Computed values

Task: estimate the r²SCAN result for Eu₃AuO₆ (space group #2).
Answer: elastic constant (C45) 5.8 GPa, elastic constant (C46) -4.3 GPa and elastic constant (C56) -6.4 GPa

Task: estimate the r²SCAN result for SrMg₂FeH₈ (space group #164).
Answer: bulk modulus 57 GPa

Task: estimate the r²SCAN result for Ag₄CuF₇ (space group #12).
Answer: log moment slope with log volume 0.02 and hydrostatic bulk modulus 50.4 GPa

Task: estimate the r²SCAN result for Au₆ZnGe₂ (space group #12) (remark: metallic, and in good metals electrons carry most of the heat).
Answer: bulk over shear modulus 7.39, longitudinal sound speed 2.75 km/s, transverse sound speed 0.93 km/s, mean sound speed 1.06 km/s, Debye temperature 120 K and minimum lattice thermal conductivity 0.37 W/(m K)